- monoclinic KNaCdO₂ [C2/c, No. 15]: r²SCAN mean vibrational wavenumber of the K sublattice 116 cm-1, mean vibrational wavenumber of the Na sublattice 216 cm-1, mean vibrational wavenumber of the Cd sublattice 123 cm-1, mean vibrational wavenumber of the O sublattice 318 cm-1
- tetragonal NaS₂ [I-42d, No. 122]: r²SCAN mean vibrational wavenumber of the Na sublattice 136 cm-1, mean vibrational wavenumber of the S sublattice 217 cm-1
- rhombohedral CeB₂C [R-3m, No. 166]: r²SCAN mean vibrational wavenumber of the Ce sublattice 138 cm-1, mean vibrational wavenumber of the B sublattice 599 cm-1, mean vibrational wavenumber of the C sublattice 620 cm-1
- tetragonal Na₅Gd₄Si₄O₁₆F [I-4, No. 82]: r²SCAN mean vibrational wavenumber of the Na sublattice 162 cm-1, mean vibrational wavenumber of the Gd sublattice 143 cm-1, mean vibrational wavenumber of the Si sublattice 597 cm-1, mean vibrational wavenumber of the O sublattice 461 cm-1, mean vibrational wavenumber of the F sublattice 255 cm-1
- rhombohedral Bi₂MnTe₄ [R-3m, No. 166]: r2SCAN+rVV10 mean vibrational wavenumber of the Bi sublattice 70 cm-1, mean vibrational wavenumber of the Mn sublattice 118 cm-1, mean vibrational wavenumber of the Te sublattice 91 cm-1
- stannite Cu2HgSnSe4 [I-42m]: r²SCAN average phonon frequency 127 cm-1, Debye temperature θD from the average phonon frequency 244 K, maximum phonon gap 23 cm-1, zero-point energy 23.7 meV per atom, gravimetric heat capacity at constant volume (298 K) 0.252 J/g·K
- hexagonal NiCu [P6₃/mmc, No. 194]: r²SCAN mean vibrational wavenumber of the Ni sublattice 197 cm-1, mean vibrational wavenumber of the Cu sublattice 191 cm-1
- trigonal Sr₂Zn₂O₂SeS [P3m1, No. 156]: r²SCAN mean vibrational wavenumber of the Sr sublattice 134 cm-1, mean vibrational wavenumber of the Zn sublattice 153 cm-1, mean vibrational wavenumber of the O sublattice 390 cm-1, mean vibrational wavenumber of the Se sublattice 143 cm-1, mean vibrational wavenumber of the S sublattice 220 cm-1